Computed values

When Au2SbI (P-3) is calculated with r2SCAN+rVV10, the density ρ is 9.51 g cm⁻³, the E_hull (compound itself excluded from the hull) is 75 meV atom⁻¹, the energy of cohesion is 3.03 eV/atom and the Fermi-level density of states is 0.24 per eV per atom.

When Nb2O3(10-11) (R-3) is calculated with r²SCAN, the specific surface energy is 0.93 J/m².

We ran r²SCAN on Sr3O2 (Cmcm) and found that its largest local moment is 0.05 Bohr magnetons, its magnetic polarization J is 0.00 T and its absolute value of the spin polarization at EF is 0.00 %.

When WSe3 (P21) (no spin) is calculated with r2SCAN+rVV10, the theoretical band-gap energy is 1.07 eV.